Simulation summary

RPBE + transition-state theory with r2SCAN vibrations predicts that the Al adatom on Al-terminated D023 Al3Zr(110) (unreconstructed surface, lowest-energy termination) (remark: the same calculation in r2SCAN missed its lab check on pure metals' adatoms) has a log10 of the single-defect diffusivity transverse to [$\bar{1}$10] in cm² s⁻¹ at 300 °C of -10.8, a log10 surface mass diffusivity δD [cm³/s], stoichiometric crystal, across [$\bar{1}$10], 100 °C of -27.6, a log10 surface mass diffusivity δD [cm³/s], stoichiometric crystal, across [$\bar{1}$10], 300 °C of -20.9 and a log10 surface mass diffusivity δD [cm³/s], stoichiometric crystal, across [$\bar{1}$10], 400 °C of -19.1.